{"compound": "Pd2RhSi", "space_group": "No. 69", "method": "r2SCAN meta-GGA", "shortest Rh–Si bond length [angstrom]": 2.35, "shortest Pd–Si bond length [angstrom]": 2.42}
{"compound": "Ag6TeO6", "space_group": "R-3", "method": "r2SCAN meta-GGA", "shortest Te–O bond length [angstrom]": 1.95, "shortest Ag–O bond length [angstrom]": 2.17}
{"compound": "Rb2KInBr4", "space_group": "No. 10", "method": "r2SCAN+rVV10", "shortest K–Br bond length [angstrom]": 3.29, "shortest In–Br bond length [angstrom]": 3.31, "shortest Rb–Br bond length [angstrom]": 3.39}
{"compound": "C14H9N3O3", "space_group": "No. 4", "method": "r2SCAN+rVV10", "shortest C–H bond length [angstrom]": 1.08, "shortest O–N bond length [angstrom]": 1.22, "shortest C–N bond length [angstrom]": 1.30, "shortest C–O bond length [angstrom]": 1.36, "C–C nearest-neighbor distance [angstrom]": 1.38}
{"compound": "La6IrIn2", "space_group": "No. 189", "method": "r2SCAN meta-GGA", "shortest La–Ir bond length [angstrom]": 2.93, "shortest La–In bond length [angstrom]": 3.43}
{"compound": "CaPdCd", "space_group": "Pnma", "method": "r2SCAN meta-GGA", "shortest Pd–Cd bond length [angstrom]": 2.77, "shortest Ca–Pd bond length [angstrom]": 3.08}
{"compound": "La2PdAl7", "space_group": "No. 109", "method": "r2SCAN meta-GGA", "shortest Pd–Al bond length [angstrom]": 2.46, "Al–Al nearest-neighbor distance [angstrom]": 2.57, "shortest La–Al bond length [angstrom]": 3.23}
{"compound": "ZrVFe", "space_group": "Amm2", "method": "r2SCAN meta-GGA", "Fe–Fe nearest-neighbor distance [angstrom]": 2.49, "shortest V–Fe bond length [angstrom]": 2.50, "shortest Zr–Fe bond length [angstrom]": 2.96}
{"compound": "CuMnO3F", "space_group": "No. 12", "method": "r2SCAN+U", "shortest Mn–F bond length [angstrom]": 1.84, "shortest Cu–O bond length [angstrom]": 1.85}
{"compound": "Cs3Rb2AgCl6", "space_group": "No. 12", "method": "r2SCAN+rVV10", "shortest Ag–Cl bond length [angstrom]": 2.84, "shortest Rb–Cl bond length [angstrom]": 3.23, "shortest Cs–Cl bond length [angstrom]": 3.35}
{"compound": "Li2CaZrF8", "space_group": "No. 82", "method": "r2SCAN meta-GGA", "shortest Li–F bond length [angstrom]": 1.88, "shortest Zr–F bond length [angstrom]": 2.09, "shortest Ca–F bond length [angstrom]": 2.30}
{"compound": "CaPtIn", "space_group": "No. 189", "method": "r2SCAN meta-GGA", "shortest Pt–In bond length [angstrom]": 2.81, "shortest Ca–Pt bond length [angstrom]": 3.05}
{"compound": "AgIrF6", "space_group": "No. 148", "method": "r2SCAN meta-GGA", "shortest Ir–F bond length [angstrom]": 1.90, "shortest Ag–F bond length [angstrom]": 2.36}
{"compound": "Sr2Co5B4", "space_group": "Fmmm", "method": "r2SCAN meta-GGA", "shortest Co–B bond length [angstrom]": 2.00, "shortest Sr–B bond length [angstrom]": 2.89}
{"compound": "La2Pt9Ga16", "space_group": "Immm", "method": "r2SCAN meta-GGA", "shortest Pt–Ga bond length [angstrom]": 2.49, "shortest La–Ga bond length [angstrom]": 3.24}
{"compound": "BaLaAu2", "space_group": "No. 123", "method": "r2SCAN meta-GGA", "shortest La–Au bond length [angstrom]": 3.18, "shortest Ba–Au bond length [angstrom]": 3.58}
{"compound": "K2GeP2", "space_group": "No. 72", "method": "r2SCAN+rVV10", "shortest Ge–P bond length [angstrom]": 2.35, "shortest K–P bond length [angstrom]": 3.31}
{"compound": "Rb2PbPu3O12", "space_group": "No. 2", "method": "r2SCAN+U", "shortest Pu–O bond length [angstrom]": 1.77, "shortest Pb–O bond length [angstrom]": 2.63, "shortest Rb–O bond length [angstrom]": 2.76}
{"compound": "Co4RhAl5", "space_group": "P4/mmm", "method": "r2SCAN meta-GGA", "shortest Co–Al bond length [angstrom]": 2.46, "shortest Rh–Al bond length [angstrom]": 2.56}
{"compound": "C12H14CoF2N2O8", "space_group": "No. 12", "method": "r2SCAN+rVV10", "shortest Co–O bond length [angstrom]": 2.09}
{"compound": "RuW2Te4", "space_group": "P1", "method": "r2SCAN+rVV10", "W–W nearest-neighbor distance [angstrom]": 2.63, "shortest Ru–Te bond length [angstrom]": 2.64, "shortest W–Te bond length [angstrom]": 2.71}
{"compound": "TiIn2", "space_group": "No. 123", "method": "r2SCAN meta-GGA", "In–In nearest-neighbor distance [angstrom]": 2.87, "shortest Ti–In bond length [angstrom]": 3.02}
{"compound": "SrAgBiSe3", "space_group": "No. 11", "method": "r2SCAN+rVV10", "shortest Ag–Se bond length [angstrom]": 2.72, "shortest Bi–Se bond length [angstrom]": 2.89, "shortest Sr–Se bond length [angstrom]": 3.16}
{"compound": "Na2MnSe2S", "space_group": "No. 12", "method": "r2SCAN meta-GGA", "shortest Mn–S bond length [angstrom]": 2.39, "shortest Mn–Se bond length [angstrom]": 2.52, "shortest Na–S bond length [angstrom]": 2.75, "shortest Na–Se bond length [angstrom]": 2.84}